Simulation summary

decomposition of surface-bound CHC(C)OH to surface-bound CHC(C)O and hydrogen adatom on Ir(100) by harmonic transition-state theory on rev-vdW-DF2 (remark: this method missed its lab check on barriers) → log10 of the forward rate coefficient in s⁻¹ at 200 °C 0.9, log10 of the forward rate coefficient in s⁻¹ at 300 °C 3.0, log10 of the forward rate coefficient in s⁻¹ at 400 °C 4.5, base-10 logarithm of the per-site reverse rate constant in s⁻¹ at 300 °C and unit coverages 0.9
interstitial hydrogen near the interfaces of SiO2 with the two polar faces of 4H-SiC (model 3), 2.0 Å into the amorphous SiO2 from interface 2, the C face, (000-1), of 4H-SiC against SiO2, bonded to 1 C at charge +1, bonded to 1 C at charge -1 by HSE (remark: one site in one model; includes a wider rearrangement of the stack; its rebonding leaves an atom further out short of a bond; the H stays a proton, with its electrons on the stack's own atoms; its depth differs with its charge; this method missed its lab check) → Hubbard U of the defect level, U_eff, with q = 0 as the middle charge state -1.16 eV
zircon-type hafnium(IV) silicate, Cu_{Hf} defect, net spin 4 μB at charge +1 and 3 μB at charge 0 by HSE (remark: the same atoms are lower as another defect; the spin is unsure; such energies were too low in their lab check) → Eem^vert (e⁻ capture, initial q = +1) 5.56 eV, vertical excitation energy from the VBM to the defect level, initial charge state +1 1.69 eV
monoclinic hafnium(IV) oxide, (O_{i}–Zr_{Hf}) defect complex, charge +1, spin 1/2, about C1 symmetry, nucleus: O with 1 O at 1.37 Å, 1 Zr at 2.18 Å and 2 Hf at 2.58 to 2.78 Å, part of the defect and with the most spin by r²SCAN on HSE06 geometries (remark: this charge is never the stable one; the sign means little, as η is near 1) → ¹⁷O CQ 13.7 MHz